First-principles data

## tetragonal HgCdTe₂ (100) [zincblende (110)] covered by cubic ZnS (110)
r2SCAN+rVV10 with HSE06 band edges results
valence band offset ΔEv (positive if lower in HgCdTe₂): -1.26 eV
conduction band offset ΔEc (positive if lower in HgCdTe₂): 1.71 eV

## hexagonal Ti (0001)/rhombohedral B₆P (0001)
r2SCAN+rVV10 results
shortest film–substrate distance: 2.32 Å
interfacial dipole shift: -0.225 eV

## cubic NaCl (100) contacted by WC-type ZrTe (112̄0)
r2SCAN+rVV10 with HSE06 band edges results
remark: this method failed a lab check: a barrier's change between two metals on one substrate
electron Schottky barrier: 0.996 eV
hole Schottky barrier: 5.69 eV

## rutile IrO₂ (100)/β′-NbRu (101)
r2SCAN+rVV10 results
interfacial work of separation: 4.89 J/m²
shortest film–substrate distance: 2.07 Å
ΔΦ (IrO₂ relative to NbRu): 1.52 eV

## δ-Ni₂Si (101)/hexagonal Li₃As (0001)
r2SCAN+rVV10 results
shortest film–substrate distance: 2.31 Å
interfacial dipole shift: 2.69 eV

## BeB₁₂N₂ in No. 166
r2SCAN+rVV10 results
mean atomic volume: 7 Å3/atom

## SrSnO3/KNbO3 on SrSnO3(001)
a dielectric-dependent hybrid+SOC results
valence band offset ΔEv (positive if lower in KNbO₃): -0.734 eV
computed bandgap of SrSnO₃: 4.28 eV
computed bandgap of KNbO₃: 2.80 eV

## La₀.₅Bi₀.₅Al₀.₇₅Sc₀.₂₅O₃/CaZrO₃ heterojunction, strained to PbTiO₃ (001)
a dielectric-dependent hybrid+SOC results
valence band offset ΔEv (positive if lower in CaZrO₃): 0.683 eV
computed bandgap of La₀.₅Bi₀.₅Al₀.₇₅Sc₀.₂₅O₃: 4.29 eV
computed bandgap of CaZrO₃: 6.22 eV

## Fm-3m CdF2(110) on P63mc ZnO(11-20), fit 3
r2SCAN+rVV10 results
interfacial work of separation: 1.00 J/m²
shortest film–substrate distance: 2.01 Å
interfacial dipole shift: -0.405 eV

## tetragonal BiOCl (001)/rock-salt LiF (100)
r2SCAN+rVV10 results
interfacial work of separation: 0.199 J/m²
shortest film–substrate distance: 3.14 Å
interfacial dipole shift: 0.225 eV

## cubic ZnS (110)/tetragonal CuAlSe₂ (110)
r2SCAN+rVV10 results
interfacial work of separation: 1.24 J/m²
shortest film–substrate distance: 2.25 Å
interfacial dipole shift: -0.268 eV

## cubic NaCl (100) contacted by tetragonal FePt (001)
r2SCAN+rVV10 with HSE06 band edges results
remark: this method failed a lab check: a barrier's change between two metals on one substrate
electron Schottky barrier: 3.00 eV
hole Schottky barrier: 3.68 eV